First-principles data

We ran r2SCAN+rVV10 on PtHgTe in F-43m, cubic and found that its net spin moment is 0.00 μ_B/atom. When HfGeTe4 in P21/m is calculated with rev-vdW-DF2, the net spin moment is 0.00 μ_B/atom. We ran r2SCAN+rVV10 on ordered CuSe0.5S1.5 in P21, monoclinic and found that its net spin moment is 0.00 μ_B/atom. We ran r²SCAN on KCuB3Se in I4/mmm and found that its net spin moment is 0.00 μ_B/atom. When KNa3Ta4Si8O28 in P1 is calculated with r²SCAN, the net spin moment is 0.00 μ_B/atom. We ran r²SCAN on ZrHfMgN3 in C2/m, monoclinic and found that its net spin moment is 0.00 μ_B/atom. When SnHfRb2Cs6O8 in P1, triclinic is calculated with r²SCAN, the net spin moment is 0.00 μ_B/atom. When Nb4In2O11 in R-3c, rhombohedral is calculated with r²SCAN, the net spin moment is 0.00 μ_B/atom.